First-principles data

Formula, System, Functional, Remark, Result
bare monoclinic HfO2(001), "F atom (in C4F4; bonded to C; F-C 1.30 Å) of reacted hexafluorobutadiene (split into C4F4 (on Hf and O) and 2 × F (on Hf)), coverage 0.95 per nm²", r2SCAN ΔSCF on r2SCAN+rVV10 geometries, "not checked against measurements; the surface is metastable, as it has a lower form; other products may be lower", "core-level F 1s binding-energy shift (relative to F bonded to C in gaseous C4F6, F-C 1.31 Å) -0.77 eV; initial-state part of the F 1s shift (relative to F bonded to C in gaseous C4F6, F-C 1.31 Å) 0.77 eV; final-state (screening) part of the F 1s shift (relative to F bonded to C in gaseous C4F6, F-C 1.31 Å) -1.54 eV"
"bare, unpassivated (100) TiN", "F atom (bonded to Ta, and to Ti of the surface; one of 4 alike) of intact adsorbed TaF5, at a coverage of 0.86/nm²", RPBE ΔSCF on r2SCAN+rVV10 geometries, not checked against measurements, "core-level F 1s binding-energy shift (relative to F bonded to Ta in gaseous TaF5, a mean over 5 such atoms, after adding the adsorbate-free surface's work function) -4.50 eV"